[r2SCAN] Pd₄Rh₂Co₃ in R3̄m: volume = 13.5 Å³/atom
[r2SCAN] rhombohedral AlNdO₃: formation energy = -3.58 eV/atom; vs experiment: formation enthalpy -1794.1 kJ/mol (perovskite, 298 K)
[r2SCAN] Pb2ZrO6 in P21/c: shear modulus = 66 GPa, Young's modulus = 176 GPa
[the study of a defect (r²SCAN, against HSE06's band edges, with one trapped carrier's self-interaction removed)] CdPb₃Br₈ in P6₃mc, thallium-on-lead substitution (Tl_Pb): defect's formation energy in mid-gap, under the growth that favours it = 0.56 eV